DFT results

Calculations on the reaction O-H* + Hf(NO3)4 → O-Hf(NO3)3* + HNO3 at a full inhibitor layer of aniline (bound by aniline + OH* → C6H6N* + H2O; 4.2 per nm²) on amorphous HfO₂ with 6.7 OH/nm² (1.19 nm² cell) with optB88-vdW//r2SCAN+rVV10 (remark: not checked against measurements; a surface atom is drawn up, over an unknown barrier; from a constrained structure, not a true saddle; one patch of a glass that a learned potential made; the top may be a constrained point on the way into the layer) yield a transition-state energy referenced to the reactants at infinite separation of 0.99 eV and a TS energy on the inhibited surface relative to that on the uninhibited surface, each at its best site of 2.51 eV.

Calculations on the reaction C4H9S* + H2 → BuSH + H* at a full inhibitor layer of butanethiol (bound by BuSH → C4H9S* + ½ H2; 5.9 per nm²) on clean (110) facet of Mo (1.54 nm² cell) with r2SCAN+rVV10 (remark: this method missed its lab check on layers' densities and losses) yield a reaction energy from the separated reactants to the separated products of 1.88 eV.

Calculations on the reaction HfCp(NMe2)3 → C11H22HfN3* + H* (by C-H scission; HfCp(NMe2)3 = (cyclopentadienyl)tris(dimethylamido)hafnium) at a full inhibitor layer of butanethiol (bound by BuSH → C4H9S* + ½ H2; 6.1 per nm²), less one molecule per cell, on clean (110) facet of W (1.48 nm² cell, gas at 10 Pa) with transition-state theory on rev-vdW-DF2//r2SCAN+rVV10 (remark: not checked against measurements; from a constrained structure, not a true saddle; the reference layer relaxed to a lower form; with estimated vibrations) yield an Arrhenius activation energy for reaction from the adsorbed state (250 °C) of 5.23 eV, a log10 of the first-order rate constant for reaction of the adsorbed species, in s⁻¹, at 250 °C of -42.2 and a lg of the reactive collision probability at the surface at 250 °C of -57.1.

With transition-state theory on r2SCAN+rVV10, we obtain for the reaction [C8H17O3P]H* + HfCl4 → [C8H17O3P]HfCl3* + HCl at a full inhibitor layer of octylphosphonic acid (bound by OctPO3H2 → PC8H18O3* + ½ H2; 5.4 per nm²), less one molecule per cell, on bare Cu(111) (1.48 nm² cell, gas at 10 Pa) (remark: not checked against measurements; from a constrained structure, not a true saddle; the reference layer relaxed to a lower form; the top may be a constrained point on the way into the layer; with estimated vibrations) an Arrhenius activation energy for reaction from the adsorbed state (250 °C) of 1.09 eV, a log10 A (s⁻¹), reaction from the adsorbed state, 250 °C of 12.1, a log10 of the first-order rate constant for reaction of the adsorbed species, in s⁻¹, at 250 °C of 1.5 and a lg of the reactive collision probability at the surface at 250 °C of -12.7.

With r2SCAN+rVV10, we obtain for tricarbonyl(trimethylenemethane)ruthenium adsorbed on a full inhibitor layer of pinacolborane (bound by HBpin + H* → BC6H12O2* + H2; 1.7 per nm²) on a-Si₃N₄ with 4.3 NH₂/nm² and 4.3 NH/nm² (1.16 nm² cell) (remark: one patch of a glass that a learned potential made; the slab has a lower form) a shortest adsorbate–surface O–H distance (O of the adsorbate, H of the surface) of 2.32 Å, a height of the precursor's Ru relative to the undisturbed layer's topmost non-H atom of 0.2 Å and a net Bader charge of the adsorbed molecule of -0.01 e.

Calculations on the reaction Ru(tmm)(CO)3 → Ru(tmm)(CO)2* + CO (Ru(tmm)(CO)3 = tricarbonyl(trimethylenemethane)ruthenium) at a full inhibitor layer of 3-hexyne (bound by hexyne + H* → C6H11*; 2.7 per nm²), less one molecule per cell, on amorphous MoO3 with 4.1 OH per nm² (a model of molybdenum's native oxide) (1.46 nm² cell, gas at 10 Pa) with transition-state theory on HSE06-D3(BJ)//r2SCAN+rVV10 (remark: not checked against measurements; an unconfirmed saddle; one patch of a glass that a learned potential made; with estimated vibrations) yield a lg(r_net / s⁻¹) per site, competing pathways excluded, T = 250 °C of -12.2 and a lg(r_net / s⁻¹) per site, competing pathways excluded, T = 350 °C of -10.2.

Calculations on the reaction Ru(dmpd)2 → Ru(dmpd)* + dmpd* (Ru(dmpd)2 = bis(2,4-dimethylpentadienyl)ruthenium) on amorphous Al₂O₃ with 7.2 OH/nm² (2.22 nm² cell, gas at 10 Pa) with transition-state theory on r2SCAN+rVV10 (remark: this method missed its lab check on sticking probabilities; a higher saddle may lie on the way; an approximate top, which may be no true saddle; one patch of a glass that a learned potential made; other bonds change too; the product can fall back, so it assumes a further step that takes 1 s; the slab has a lower form; with estimated vibrations) yield a lg(r_net / s⁻¹) per site, competing pathways excluded, T = 150 °C of -28.6, a lg(r_net / s⁻¹) per site, competing pathways excluded, T = 250 °C of -26.0, a lg(r_net / s⁻¹) per site, competing pathways excluded, T = 350 °C of -24.3 and a lg(r_net / s⁻¹) per site, competing pathways excluded, T = 450 °C of -23.0.

With r2SCAN+rVV10, we obtain for RuO4 adsorbed on α-cristobalite SiO2(101) with 4.9 Si-H per nm² (1.63 nm² cell) (remark: not checked against measurements; a lower, reacted state exists) an adsorption energy of the intact molecule, negative when bound of -0.33 eV.